Computed values

When BaZrGe3O9 (space group P-6c2) is calculated with r2SCAN (remark: signs depend on the cell's orientation), the lattice-mediated part of the Pockels coefficient r22 is -0.97 pm/V.
When tetragonal MoY2SiO8 (space group I-4, tetragonal) is calculated with r2SCAN (remark: signs depend on the cell's orientation), the lattice-mediated part of the Pockels coefficient r41 is -2.01 pm/V, the lattice-mediated part of the Pockels coefficient r63 is -1.41 pm/V, the lattice-mediated part of the Pockels coefficient r51 is 0.90 pm/V and the lattice-mediated part of the Pockels coefficient r13 is 0.60 pm/V.
When AgHg2AlS4 (space group I-42m) is calculated with r2SCAN (remark: signs depend on the cell's orientation), the lattice-mediated part of the Pockels coefficient r41 is 9.38 pm/V and the lattice-mediated part of the Pockels coefficient r63 is 3.20 pm/V.
When Ag2Al2Te3S (space group C2) is calculated with r2SCAN and r2SCAN+rVV10 (remark: signs depend on the cell's orientation), the lattice-mediated part of the Pockels coefficient r43 is -0.70 pm/V, the lattice-mediated part of the Pockels coefficient r63 is -0.60 pm/V, the lattice-mediated part of the Pockels coefficient r12 is 0.77 pm/V, the lattice-mediated part of the Pockels coefficient r32 is -0.27 pm/V, the lattice-mediated part of the Pockels coefficient r52 is -0.28 pm/V and the lattice-mediated part of the Pockels coefficient r41 is -0.24 pm/V.